When the reaction RuCl2(CO)3(g) + H2O(g) → Ru(s) + 3 CO(g) + 1/2 O2(g) + 2 HCl(g) is calculated with ωB97M(2) with measured sublimation enthalpies (remark: the same calculation in ωB97M-V missed its lab check), the ΔH_rxn(298 K) is 3.75 eV. When YAu2 (No. 139) is calculated with RPBE + Boltzmann transport (remark: the same calculation in r2SCAN missed its lab check), the ρph along the a axis at 673 K is 30.2 μΩ cm, the phonon-limited electrical resistivity along c at 673 K is 22.6 μΩ cm and the phonon-limited electrical resistivity at 673 K, averaged over directions is 27.2 μΩ cm. When the aqueous cleavage of the Si-Cl bond of SiCl2(OH)-Cl by water (3 further explicit waters, in pure water, associative path) is calculated with r²SCAN-D4/SMD//B3LYP-D4 (remark: this method missed its lab check), the free energy of the pre-reaction complex with respect to the isolated reactants at 25 °C is 2.6 kJ mol⁻¹, the first transition-state free energy referenced to the reactants at infinite separation (silicon–oxygen bond formation, 25 °C) is 34.9 kJ mol⁻¹, the G_rel of the 1st intermediate (adduct, T = 25 °C, referenced to separated reactants) is 14.6 kJ mol⁻¹, the relative Gibbs energy of the adduct INT2 (25 °C, separated reactants as zero) is 0.0 kJ mol⁻¹, the free energy of the third transition state (Si-Cl bond breaking) with respect to the isolated reactants at 25 °C is 1.5 kJ mol⁻¹ and the product-complex free energy at 25 °C, referenced to the free reactants is -48.4 kJ mol⁻¹. When the breaking of the Si-Ge bond in a cluster model of SiGe, SiH(OH)2-GeH3, on reaction with HF2⁻ in the aqueous phase (associative attack at 1 molar etchant, with 3 more water molecules included explicitly) is calculated with r²SCAN-D4/SMD//B3LYP-D4 (remark: this method missed its lab check; the change with temperature is unreliable; ωB97M-V's barriers for Ge and SiGe are far above those from measured etch rates), the log10(k_Eyring/s⁻¹) per bond at 80 °C with 1 mol/L etchant is 5.2. When a Si atom (bonded to O and 3 C) of intact adsorbed SiMe3(OEt) on amorphous HfO2 with a surface OH density of 6.7 nm⁻² (θ = 0.84 nm⁻²) is calculated with r²SCAN on r²SCAN+rVV10 geometries (remark: one small patch, and a learned potential made the glass), the net Bader charge of the silicon atom in the ground state is 2.90 e, the Bader charge of Si with the core hole (hole charge included) is 2.13 e and the Bader electrons gained by the adsorbate upon core-hole creation (overestimates the charge transfer) is 0.10. When the gas-phase bond fission of (COF)2 yielding OCFCO + F (parent molecule: oxalyl fluoride) is calculated with CCSD(T)//ωB97X-D3(BJ) (remark: not checked against measurements), the bond dissociation energy (BDE) at 0 K is 4.94 eV. When P6_3mc GaN with a substitutional Se_N concentration of 6.1×10²⁰ cm⁻³ (1.39% of N sites) (periodic dopants in charge state q = 0, undoped lattice parameters from r2SCAN, w/o SOC) is calculated with r²SCAN (remark: not checked against measurements), the valence-band shift ΔEv relative to the undoped crystal, aligned at the host cores is -0.010 eV, the spectral weight retained by the valence band edge is 98 %, the Se character of the VBM is 1.0 %, the ΔEC on doping (host-core aligned) is -0.014 eV, the unfolded spectral weight of the conduction band minimum is 98 % and the Se character of the CBM is 0.4 %. When the reaction Al(N(CH3)2)2* + CoCl2* → Al(N(CH3)2)2Cl* + CoCl* on Al/Co-terminated CoAl(110) is calculated with harmonic transition-state theory on optB88-vdW//rev-vdW-DF2 (remark: the same calculation in rev-vdW-DF2 missed its lab check on barriers; the program warned about an electronic state), the common logarithm of the rate constant of the back reaction in s⁻¹ per site, at 300 °C and unit coverages is 3.4. We ran r²SCAN on an O atom (bonded to 2 Ga and 2 Zn; 2.95 Å from the defect) at an O vacancy holding one H (charge -1; as H on metal; the missing O was bonded to 2 Ga and 2 Zn; nearest metals Ga at 1.8 Å, Zn at 2.6 Å, Zn at 2.8 Å, Zn at 3.3 Å and Zn at 3.4 Å) in amorphous Ga-Zn-O with Ga:Zn = 1:2 (remark: such values missed their lab check; a learned potential made the glass; metals trap two of the electrons, and in HSE06 such forms are almost never as stable as charge +1; includes a lasting rearrangement of the glass) and found that its ¹⁷O quadrupolar coupling constant C_Q is -2.92 MHz and its asymmetry ηQ of the quadrupole coupling tensor is 0.78. When CH2CHCHCO(ads) on Rh(111) is calculated with rev-vdW-DF2, the minimum adsorbate–surface C–Rh distance is 2.04 Å, the minimum adsorbate–surface O–Rh distance is 2.09 Å, the maximum C–H bond distance in the adsorbate is 1.10 Å, the longest intra-adsorbate C-C bond length is 1.46 Å and the r(C–O) within the adsorbate is 1.29 Å. When a substitutional manganese atom (Mn_Ge) in diamond-cubic germanium (lowest-energy configuration for each charge state) is calculated with HSE06, the relaxation volume in charge state -1 with the Fermi level at the valence band maximum is 6.7 Å³, the relaxation volume of the defect with charge -1, electron chemical potential at the CBM is -1.4 Å³, the strain derivative of the defect formation energy, dE_f/dε, for biaxial tension in the (001) plane, q = -1, EF at the VBM is -39 meV/%, the rate of change of the formation energy with uniaxial-stress tensile strain along [110], q = -1, Fermi energy at the valence band edge, lowest value over orientations is -46 meV/% and the strain coefficient of the formation energy (tension positive) for uniaxial loading along [110] with free lateral relaxation, most positive over orientations, charge -1, Fermi level at EV is 8 meV/%. We ran r²SCAN on an O atom (bonded to 2 In and 1 Ga; to 2 In, 1 Ga and 1 Zn without the defect; 3.84 Å from the defect) at interstitial H (charge +1; as a hydroxyl; nearest metals In at 2.6 Å, Ga at 2.6 Å, In at 2.6 Å, Ga at 2.6 Å and In at 2.9 Å) in amorphous multicomponent oxide with In, Ga and Zn cations in a mole ratio of 2:1:1 (remark: not checked against measurements; a learned potential made the glass; includes a lasting rearrangement of the glass; without the cell's charged background, about 0.2 eV higher per unit of positive charge; with the core hole its sign may differ) and found that its initial-state O 1s core-level binding energy shift relative to the O average in the defect-free film is 0.02 eV and its O 1s BE shift (initial state only, same atom, defective minus pristine) is -0.12 eV. We ran ωB97X-D3(BJ) on gaseous CaCl2 (name: calcium dichloride) and found that its charge on the Ca atom from Hirshfeld population analysis (HPA) is 0.88 e and its net charge on each Cl atom from Hirshfeld population analysis is -0.44 e. We ran rev-vdW-DF2 on one silver atom incorporated in delta-phase Ni2Si at the nickel lattice site 0.7 Å below the (100) surface terminated by nickel (unit cell with b < a < c, Ag leaves the site during geometry optimization) and found that its height of the silver atom over the uppermost atoms of the pristine surface is 0.22 Å, its off-site displacement of Ag is 0.91 Å, its d_min(Ag–Si) is 2.45 Å, its d_min(Ag–Ni) is 2.67 Å, its atoms-in-molecules (AIM) charge of silver is -0.16 e and its largest atomic displacement in the host lattice is 0.18 Å. When a Zn atom (bonded to 4 O at 1.88 to 2.27 Å) in amorphous In-Ga-Zn oxide (In:Ga:Zn = 5:1:3) (defect-free, quenched sample 2) is calculated with HSE06 on r²SCAN geometries (remark: such values missed their lab check; a learned potential made the glass), the ⁶⁷Zn C_Q is 42.1 MHz. When the arsenic–magnesium complex (As_Si–Mg_Si) in quartz (silicon(IV) oxide) (No. 154) (charge 0, spin 1/2, about C1 symmetry, nucleus: O with 2 Si at 1.61 to 1.63 Å, 5.03 Å from the atom with the most spin) is calculated with r²SCAN on HSE06 geometries (remark: HSE06, which gave the structure, may spread the hole too far), the ¹⁷O nuclear quadrupole coupling e²Qq/h is -4.96 MHz and the atomic spin population (Voronoi partitioning) is 0.035 electrons.